{"formula": "2H-AlN", "case": "(Sc_Al + O_N) complex, charge 0, spin 1/2, about C1 symmetry, nucleus: Sc with 3 N at 2.02 to 2.13 Å and 1 O at 2.14 Å, part of the defect and with the most spin", "xc": "HSE", "remark": "transition-metal guests' couplings missed their lab check; the orbital term is left out, and may be large", "a_iso(⁴⁵Sc) [MHz]": 95.6, "⁴⁵Sc dipolar hyperfine coupling constant T (A∥ = a_iso + 2T) [MHz]": 36.7}
{"formula": "orthorhombic HfO2", "sg": "Pca2_1, #29", "case": "(Sc_Hf + N_O) complex, charge +1, spin 1/2, on the O site with 3 Hf at a mean 2.10 Å, about C1 symmetry, nucleus: Sc with 6 O at 1.99 to 2.27 Å and 1 N at 2.08 Å, part of the defect, 2.08 Å from the atom with the most spin", "xc": "DD-PBE0 on HSE06 geometries", "remark": "transition-metal guests' couplings missed their lab check; the electron may be partly the host's own", "a_iso(⁴⁵Sc) [MHz]": -7.94, "⁴⁵Sc dipolar hyperfine coupling constant T (A∥ = a_iso + 2T) [MHz]": 3.42}
{"formula": "4H-SiC", "sg": "P6_3mc, #186", "case": "(Sc_Si + B_C) complex, 4H polytype, charge -1, spin 1/2, on the hexagonal site of C and the quasi-cubic site of Si, about Cs symmetry, nucleus: Sc with 3 C at 2.11 to 2.15 Å and 1 B at 2.15 Å, part of the defect, 2.15 Å from the atom with the most spin", "xc": "PBEsol on HSE06 geometries", "remark": "transition-metal guests' couplings missed their lab check; the orbital term is left out, and may be large", "a_iso(⁴⁵Sc) [MHz]": 160, "⁴⁵Sc dipolar hyperfine coupling constant T (A∥ = a_iso + 2T) [MHz]": 32.2}
{"formula": "ZrHfO4", "sg": "Pc, #7", "case": "(Sr_Hf + Sc_Hf) complex, polar orthorhombic phase, Hf and Zr in alternate (001) planes, charge 0, spin 1/2, about C1 symmetry, nucleus: Sc with 7 O at 2.02 to 2.27 Å, part of the defect, 3.75 Å from the atom with the most spin", "xc": "HSE", "remark": "transition-metal guests' couplings missed their lab check; a lower, rearranged state exists", "a_iso(⁴⁵Sc) [MHz]": -0.01, "⁴⁵Sc dipolar hyperfine coupling constant T (A∥ = a_iso + 2T) [MHz]": 0.26}